r2SCAN+rVV10 run on tetragonal Ge1 La4 S3 (space group I4/mmm) finished: colour CIELAB (L*) = 59, colour CIELAB (a*) = 4, colour CIELAB (b*) = 1, colour CIELAB (C*) = 4
DFT (r2SCAN) run on tetragonal Ca5 Ga1 Mg2 Zn2 (space group P4/mbm) finished: colour CIELAB (L*) = 82, colour CIELAB (a*) = 2, colour CIELAB (b*) = 1, colour CIELAB (C*) = 2
DFT (r2SCAN) run on tetragonal In5 Ni1 Ti1 (space group P4/mmm) finished: electrons per atom (filled shells, In 5p) = 2.1, band centre from the Fermi level (filled shells, In 5p) = -3.97 eV
DFT (r2SCAN) run on tetragonal Al6 Au2 Ca2 Si3 (space group I4mm) finished: elastic constant (C11) = 121 GPa, elastic constant (C12) = 62.4 GPa, elastic constant (C13) = 70.6 GPa, elastic constant (C33) = 137 GPa, elastic constant (C44) = 45.3 GPa, elastic constant (C66) = 33.8 GPa
DFT (r2SCAN) run on Sr2MgNi3As4 (space group P-4m2) finished: reflectance (450 nm) = 33 %, reflectance (550 nm) = 22 %, reflectance (633 nm) = 31 %, reflectance (650 nm) = 35 %
r2SCAN+rVV10 run on Rb2AuBr2Cl2 (space group P-1) finished: hole mass (at 22° from [1−1−1]) = 2.9 m_e, hole mass (at 11° from [101]) = 13 m_e
DFT (r2SCAN) run on RhCu3Ga3 (space group P63/m) finished: states at the Fermi level per eV per atom of its element (Rh 4d) = 0.65, states at the Fermi level per eV per atom of its element (Cu 3d) = 0.13, states at the Fermi level per eV per atom of its element (Ga 4s) = 0.068, states at the Fermi level per eV per atom of its element (Ga 4p) = 0.30
DFT (r2SCAN) run on antiperovskite Mn₃SnN (space group Pm-3m) finished: states at the Fermi level per eV per atom of its element (Mn 3d) = 0.35, states at the Fermi level per eV per atom of its element (Sn 5s) = 0.031, states at the Fermi level per eV per atom of its element (Sn 5p) = 0.31, states at the Fermi level per eV per atom of its element (N 2p) = 0.071
DFT (r2SCAN) run on Mn2CuAl3 (space group Cmmm) finished: resistivity times mean free path along worst axis = 41.8 ×10⁻¹⁶ Ω m²
r2SCAN+U run on gillespite-type CaCrSi₄O₁₀ finished: field gradient Vzz (Ca) = 0.74 ×10²¹ V/m², field gradient's asymmetry (Ca) = 0.00, quadrupole coupling size (Ca) = 0.731 MHz, highest NQR line (Ca) = 0.157 MHz, field gradient Vzz (Cr) = 6.22 ×10²¹ V/m², field gradient's asymmetry (Cr) = 0.00
r2SCAN+rVV10 shifted to the HSE06 gap run on triclinic C₂₂H₂₂N₆O₄ (space group P-1) finished: refractive index at long wavelengths = 1.77, electronic permittivity = 3.13, refractive index at 589 nm = 1.82, birefringence at long wavelengths = 0.222, birefringence at 589 nm = 0.244, Abbe number = 21
DFT (r2SCAN) run on orthorhombic Au5 Ba1 In2 (space group Immm) finished: mean Bader basin volume (Ba) = 26.2 Å³, mean Bader basin volume (Au) = 24.5 Å³, mean Bader basin volume (In) = 19.7 Å³